DFT results

α-cristobalite SiO2(101) with a single-silanol density of 4.9 nm⁻², band of the O-H stretch of weakly hydrogen-bonded OH bonded to Si (the lower in wavenumber of 2 such; one mode per cell) at the reacting site before the step O-H* + Si(nPr)Cl3 → O-Si(nPr)Cl2* + HCl, 1.6 nm² cell by PBEsol -> mean length of the bonds involved in the stretch 0.984 Å
H-terminated Si(110) (apart from the reaction site), band of the Si-H stretch of SiH bonded to Ge and two Si (one mode per cell) beside the reacting site before the step SiH4(g) → SiH3* + H* (at two bonded surface atoms (bare Ge and bare Ge)), 1.3 nm² cell by PBEsol -> mean length of the bonds involved in the stretch 1.513 Å